Computed values

Task: estimate the PBEsol on HSE06 geometries result for a Si dangling bond (backed by three Si, a model of the Pb1 centre) (charge +1; 1.4 Å into the Si from the interface; nearest its centre are Si at 0.0 Å, Si at 2.3 Å and Si at 2.3 Å) in a stack of SiO2 on Si(001) under 1.5% biaxial tension (remark: atoms' shifts narrowly missed their lab check; one small model of the interface).
Answer: defect-induced Si 2p core-level binding-energy shift without final-state effects, for an individual atom 3.3 Å from the defect centre 0.53 eV, defect-induced Si 2p core-level binding-energy shift without final-state effects, for an individual atom 3.7 Å from the defect centre 0.36 eV, defect-induced O 1s core-level binding-energy shift without final-state effects, for an individual atom 3.7 Å from the defect centre 0.39 eV, initial-state Si 2p binding-energy shift caused by the defect (mean over 2 atoms 3.9 Å from the defect's centre, the 3rd highest in value of 3 sorts there) 0.30 eV, initial-state Si 2p binding-energy shift caused by the defect (mean over 2 atoms 3.9 Å from the defect's centre, the 2nd highest in value of 3 sorts there) 0.38 eV and defect-induced Si 2p core-level binding energy shift (initial-state approximation, single atom at 3.9 Å from the defect centre, highest-valued of 3 groups there) 0.43 eV

Q: What does PBEsol on HSE06 geometries give for an O vacancy (charge +2; 5.4 Å into the amorphous SiO2 from the interface at the Si face (0001) of 4H-SiC; nearest its centre are Si at 2.5 Å, O at 2.5 Å and O at 2.6 Å) in a stack of nitrided SiO2 on the polar faces of 4H-SiC (remark: atoms' shifts narrowly missed their lab check; one small model of the interface; atoms move off their sites)?
A: The defect-induced Si 2p core-level binding-energy shift without final-state effects, for an individual atom 2.5 Å from the defect centre is 2.84 eV, the defect-induced O 1s core-level binding-energy shift without final-state effects, for an individual atom 2.5 Å from the defect centre is 2.78 eV, the defect-induced O 1s core-level binding-energy shift without final-state effects, for an individual atom 2.6 Å from the defect centre is 1.99 eV, the initial-state ΔBE(O 1s) due to the defect (single atom, lower ΔBE of 2 site types 2.7 Å from defect center) is 1.27 eV, the defect-induced ΔE_B(O 1s) (initial state, one atom 2.7 Å from the defect center, higher of 2 distinct values there) is 1.59 eV and the initial-state ΔBE(O 1s) due to the defect (single atom, lower ΔBE of 2 site types 2.8 Å from defect center) is 1.30 eV.